DFT results

Mo3S5Te, P substituting for S (site 3 of 5) in a sheet, 1 in 15
functional: DFT (r2SCAN)
a: 3.257 Å
unit-cell edge length b: 16.85 Å
vertical distance between the top and bottom atoms: 3.535 Å
average distance from the dopant site to its 3 nearest neighbors: 2.398 Å
relative variation of the area per atom: 0.849 %

tetragonal Mg2AgAlS4 (I-42m, no. 121)
functional: hybrid DFT (HSE06)
a: 5.726 Å
c: 10.76 Å
density ρ: 2.933 g/cm3
mean nearest-neighbour distance: 2.347 Å
shortest interatomic distance: 2.258 Å